Simulation summary

With AM05, we obtain for Bi2SO6 (C2/c) (remark: doubtful: it includes the strain energy of another functional's geometry) a formation energy of -1.37 eV per atom.
Calculations on La2Se3 (R-3c) with MACE-MPA-0+D3(BJ) (machine-learned potential) yield a formation energy of -1.98 eV per atom. When La2Se3 (I-43d) is measured, the formation enthalpy is -933.5 kJ/mol.
Calculations on Cs2RbBr3F6 (C2/m) with DFT-PBEsol yield a formation energy of -1.85 eV per atom.
With DFT (LDA), we obtain for Al2PSb (Pmn21) (remark: doubtful: it includes the strain energy of another functional's geometry) a formation energy of -0.32 eV per atom.
With DFT-r2SCAN, we obtain for Zr6IrPd (I4/mmm) a formation energy of -0.44 eV per atom.
With r2SCAN+SOC, we obtain for HfC2 (P6/mmm) a formation energy of 0.78 eV per atom.
With DFT-r2SCAN, we obtain for LaCo4Al3 (R-3m) a formation energy of -0.23 eV per atom.
Calculations on NbS2Br2 (P-1) with SevenNet-l3i5+D3(BJ) (machine-learned potential) yield a formation energy of -1.02 eV per atom.
Calculations on CaCu2Si (P6_3/mmc) with DFT-r2SCAN yield a formation energy of -0.34 eV per atom.
With DFT-r2SCAN, we obtain for Pd3SnSe5 (R3) a formation energy of -0.31 eV per atom.
With PET-OMAD-S (machine-learned potential), we obtain for ordered Ba0.75Ca0.25Te (Cmmm) a formation energy of -1.70 eV per atom.
Calculations on CdZnSSe (P-4m2) with N12 yield a formation energy of -0.60 eV per atom.
With DFT-r2SCAN, we obtain for Ag2InGaGeO6 (C2) a formation energy of -1.39 eV per atom.
With DFT-HSE06, we obtain for NaLaBi2O6 (R3) a formation energy of -1.72 eV per atom.
Calculations on Fe2P-type Pt2Ge (P-62m) with optB88-vdW yield a formation energy of -0.31 eV per atom.
Calculations on Au2AgNiIn2 (P-4m2) with DFT-r2SCAN yield a formation energy of 0.00 eV per atom.
Calculations on ordered In0.5Al0.5P0.5As0.5 (P-4m2) with DFT-r2SCAN yield a formation energy of -0.51 eV per atom.
With DFT-PBEsol, we obtain for KCs2P (Fm-3m) a formation energy of -0.09 eV per atom.
Calculations on ZrRu2Si2 (I4/mmm) with OFR2 (remark: doubtful: it includes the strain energy of another functional's geometry) yield a formation energy of -0.76 eV per atom.
With DFT-HSE06, we obtain for V4AuSiC2 (P-6m2) a formation energy of -0.55 eV per atom.
With optB88-vdW, we obtain for Pd3Au (Pmm2) a formation energy of -0.01 eV per atom.
Calculations on TaNb3C4 (I4/mmm) with N12 yield a formation energy of -0.65 eV per atom.
Calculations on CuZn2Ge (Pmm2) with DFT-HSE06 yield a formation energy of 0.12 eV per atom.
With OFR2, we obtain for HfNbN2 (Pmmn) (remark: doubtful: it includes the strain energy of another functional's geometry) a formation energy of -1.62 eV per atom.
With DFT-PBEsol, we obtain for ScBN2 (R3m) a formation energy of -0.84 eV per atom.
With AM05, we obtain for Au2SiSe3 (Cc) a formation energy of -0.07 eV per atom.
Calculations on KLaSrF6 (P3) with PET-MAD-S 1.6 (machine-learned potential) (remark: doubtful) yield a formation energy of -4.13 eV per atom.
Calculations on Rb2ZrClI3Br2 (Cm) with DFT-HSE06 yield a formation energy of -1.70 eV per atom.
With DFT-r2SCAN, we obtain for Ti2CN (P-3m1) a formation energy of -1.51 eV per atom.
With DFT-PBEsol, we obtain for Mg5InZn (P4/mmm) a formation energy of -0.02 eV per atom.
Calculations on KAuSe (Pnma) with DFT-r2SCAN yield a formation energy of -0.84 eV per atom.
Calculations on NbVF6 (I4/mmm) with DFT (LDA) (remark: doubtful: it includes the strain energy of another functional's geometry) yield a formation energy of -3.05 eV per atom.